Simulation summary

We ran rev-vdW-DF2 on an ordered monolayer of the amine C4H11N (R-NH2 → RNH2*, R = butyl) on bare Mo(110) (4.09 molecules per nm², 2 per cell) (remark: this kind of calculation missed its lab check; such tilts were far too large) and found that its mean tilt of the tails from the surface normal is 46 degrees. When an unsupported 5-cation-layer (111) slab cleaved from ferroelectric o-HfO2 (Pca21) (polar axis ∥ c, double-sided H2O adsorption at 5 per 45 Å² per face) is calculated with r2SCAN+rVV10 (remark: not checked against measurements; includes the effect of the field from its faces' net charge), the excess energy per surface area (mean of both faces, relative to the crystal and free H2O at 0 K) is -0.401 J/m² and the energy relative to the bulk monoclinic (P21/c) phase and free H2O at 0 K is -67.6 meV per cation. When interstitial H next to interstitial O in β-Ga2O3 (space group C2/m) (charge -1, C1 but nearly Cs symmetry, local vibrational mode: the 3rd highest of 5, a bend or wag of H across its bond to O) is calculated with PBEsol at r2SCAN's lattice, the harmonic wavenumber is 1046 cm-1. When an O atom (bonded to 3 Ga; 2.55 Å from the defect) at an O vacancy holding one H (charge -1; as H on metal; the missing O was bonded to 3 Ga; nearest metals Ga at 1.6 Å, Ga at 1.8 Å, Ga at 2.1 Å, Ga at 3.4 Å and Ga at 3.4 Å) in amorphous Ga-Zn oxide (Ga:Zn = 5:1) is calculated with r2SCAN (remark: such values missed their lab check; a learned potential made the glass; metals trap two of the electrons, and in HSE06 such forms are almost never as stable as charge +1), the quadrupole coupling C_Q of ¹⁷O is 6.21 MHz and the field-gradient asymmetry η is 0.10. We ran ωB97M-V/SMD//B3LYP-D4 on the reaction HF + Si(OH)3(CH2NH2) → CH3(NH2) + SiF(OH)3 in aqueous solution (un-ionized molecules at 1 M in pure water, without explicit solvation) (remark: checked against only a few measurements; the continuum hydrates HF too weakly) and found that its Gibbs energy of reaction at 25 °C is -152.2 kJ/mol and its electronic energy of reaction is -147.4 kJ/mol. We ran r2SCAN-D4//rev-vdW-DF2 on solid Hf(C6H10NO2)2(OtBu)2 (C6H10NO2 has SMILES CC([O-])=CC(=O)N(C)C) (molecular crystal, space group C2/c, 2 formula units per primitive cell, hypothetical packing copied from the Ti analogue) (remark: the same calculation in rev-vdW-DF2 missed its lab check on differences between like compounds) and found that its static sublimation energy (no vibrations) is 141.9 kJ/mol, its sublimation enthalpy at 298 K (estimated as the static energy minus 2RT) is 137.0 kJ/mol and its D4 dispersion part of the static sublimation energy is 86.6 kJ/mol. We ran HSE06 + Boltzmann transport with a constant relaxation time on SrHg2Sn2 (space group C2/m) (r2SCAN structure, axes b < c < a) (remark: the same calculation in r2SCAN missed its lab check on Hall coefficients for a constant mean free path; a component's sign depends on the scattering that is assumed) and found that its ordinary weak-field Hall coefficient at 295 K (negative if electron-like) (averaged over directions) is -0.924 ×10⁻¹⁰ m³/C. When Ba4Bi3 (space group I-43d) (r2SCAN-relaxed structure) is calculated with r2SCAN (remark: without dispersion, so weakly bound layers or chains may lie too far apart), the ballistic conductance per area (across the (001) plane) is 0.171 ×10¹⁵ S/m², the ballistic conductance per area (across the (110) plane) is 0.166 ×10¹⁵ S/m² and the ballistic conductance per area (across the (111) plane) is 0.166 ×10¹⁵ S/m². When an O atom (of a hydroxyl; neighbours Ga at 1.97 Å (which has 4 O), In at 2.14 Å (5 O), Zn at 2.47 Å (4 O); H at 0.981 Å; 0.98 Å from the defect) at interstitial H (charge +1; as a hydroxyl; nearest metals Ga at 2.4 Å, In at 2.7 Å, Zn at 2.9 Å, In at 2.9 Å and Zn at 3.2 Å) in reduced-density amorphous InGaZnO4 (ρ = 4.75 g cm⁻³) is calculated with r2SCAN ΔSCF (remark: a learned potential made the glass; without the cell's charged background, about 0.2 eV higher per unit of positive charge), the core-level O 1s binding-energy shift (relative to its element's mean in the defect-free film) is 2.05 eV. We ran transition-state theory on HSE06-D3(BJ)//r2SCAN+rVV10 with a ωB97M-V cluster correction on the reaction Si-H* + SiHCl3 → Si-Cl* + SiH2Cl2 (ligand's swap with surface hydrogen) on 2×1-reconstructed Si(100) surface with each dimer atom capped by a single hydrogen atom (1.18 nm² surface cell) (remark: not checked against measurements) and found that its log10 of the rate constant of crossing the barrier in s⁻¹ (from the adsorbed state, 300 °C) is -2.6 and its log10 of the rate constant of crossing the barrier in s⁻¹ (from the adsorbed state, 400 °C) is -0.4. When the gas-phase dissociation WF5(OEt)⁻ → WF5⁻ + OEt is calculated with ωB97M-V//ωB97X-D3(BJ) (remark: not checked against measurements; a structure keeps a stray imaginary mode), the dissociation energy at 0 K is 3.93 eV. We ran scalar-relativistic r2SCAN on a free pair of neutral sodium and niobium atoms (most stable electronic state found) and found that its highest occupied orbital energy (0.2 Å apart) is -3.29 eV, its highest occupied orbital energy (0.25 Å apart) is -2.08 eV, its highest occupied orbital energy (0.3 Å apart) is -2.76 eV, its highest occupied orbital energy (0.35 Å apart) is -2.86 eV, its highest occupied orbital energy (0.4 Å apart) is -2.81 eV and its highest occupied orbital energy (0.45 Å apart) is -2.71 eV.